crystal, case, functional, remark, result
Ru(0001) (clean surface), "bis(cyclopentadienyl)ruthenium adsorbed on a full inhibitor layer of ethanol (bound by EtOH → C2H5O* + ½ H2; 5.7 per nm²), in-plane cell area 1.57 nm²", transition-state theory on r2SCAN+rVV10, not checked against measurements; with estimated vibrations, "Ea(molecular desorption, 250 °C) in the Arrhenius rate law 0.42 eV; log10 of the prefactor of molecular desorption in s⁻¹ at 250 °C 16.3; lg(k_des/s⁻¹), molecular desorption, T = 150 °C 11.2; lg(k_des/s⁻¹), molecular desorption, T = 250 °C 12.2; lg(k_des/s⁻¹), molecular desorption, T = 350 °C 12.9"
bare Cu(111), "RuO4 adsorbed on a full inhibitor layer of octylphosphonic acid (bound by OctPO3H2 → PC8H18O3* + ½ H2; 5.4 per nm²), 1.48 nm² cell", transition-state theory on rev-vdW-DF2//r2SCAN+rVV10, not checked against measurements; with estimated vibrations, "lg(k_des/s⁻¹), molecular desorption, T = 150 °C 12.9"
OH-terminated amorphous HfO2 (6.7 OH nm⁻²), "tris(cyclopentadienyl)lanthanum adsorbed on a full inhibitor layer of butanethiol (bound by BuSH + OH* → C4H9S* + H2O; 3.3 per nm²), in-plane cell area 1.19 nm²", transition-state theory on r2SCAN+rVV10, not checked against measurements; one patch of a glass that a learned potential made; with estimated vibrations, "Ea(molecular desorption, 250 °C) in the Arrhenius rate law 1.20 eV; log10 of the prefactor of molecular desorption in s⁻¹ at 250 °C 19.1; lg(k_des/s⁻¹), molecular desorption, T = 150 °C 4.8; lg(k_des/s⁻¹), molecular desorption, T = 250 °C 7.5; lg(k_des/s⁻¹), molecular desorption, T = 350 °C 9.4"
W(110) (clean surface), "reaction TaCl5 → TaCl4* + Cl* at a full inhibitor layer of aniline (bound by aniline → C6H6N* + ½ H2; 2.7 per nm²), in-plane cell area 1.48 nm²", r2SCAN+rVV10, an unconfirmed saddle, d(Ta–Cl) of the reacting pair at the TS 3.10 Å; d(Cl–W) of the reacting pair at the TS 2.57 Å
"NH2/H-terminated Si(100)-(2×1) (one of each per dimer, all NH2 on the same side of the dimer row)", "reaction Si-H* + HfCl4 → Si-HfCl3* + HCl, in-plane cell area 1.18 nm²", HSE06-D3(BJ)//r2SCAN+rVV10, r2SCAN+rVV10 missed its lab check on barriers, transition-state energy relative to the adsorbed state 2.34 eV; TS energy relative to separated reactants 0.34 eV
α-cristobalite SiO2(101) with 4.9 Cl per nm², "reaction Cl* + RuO4 → RuO4Cl* (bound by one of its O in the place of that Cl), 1.63 nm² cell", r2SCAN+rVV10, -, Bader net atomic charge of the reacting Si at the saddle point 3.30 e; Bader net atomic charge of the reacting Cl at the saddle point -0.67 e; Bader net atomic charge of the reacting Ru at the saddle point 2.41 e; Bader net atomic charge of the reacting O at the saddle point -0.95 e
Mo(110) (clean surface), "tris(tert-butoxy)(hydroxy)silane adsorbed on a full inhibitor layer of (dimethylamino)trimethylsilane (bound by SiMe3(NMe2) → SiC5H14N* + ½ H2; 2.0 per nm²), less one molecule per cell,, in-plane cell area 1.54 nm²", rev-vdW-DF2//r2SCAN+rVV10, not checked against measurements, energy change on adsorption of the intact molecule (negative if bound) -1.02 eV
pristine TiN(100), "H2 adsorbed on a full inhibitor layer of butanoic acid (bound by nPrCOOH → C4H7O2* + ½ H2; 5.6 per nm²), in-plane cell area 1.78 nm²", r2SCAN+rVV10, -, d_min(H_mol–H_surf) 2.38 Å; net charge of the adsorbed molecule by Bader charge analysis 0.00 e
"amorphous Si3N4 with 4.3 NH2 and 4.3 NH per nm², carrying the product of N-H* + MoCp2H2 → N-MoH2(C5H5)* + CpH", "reaction MoH2(C5H5)* + H2 → MoH3(C5H5)* + H* (with that H on an atom that held the fragment), 1.16 nm² surface unit cell, gas-phase pressure of 10 Pa", transition-state theory on r2SCAN+rVV10, not checked against measurements; its edge-sharing tetrahedra may be unusually reactive; one patch of a glass that a learned potential made; the slab has a lower form, "decadic logarithm of the reverse reaction rate constant, k in s⁻¹, at 250 °C 8.0"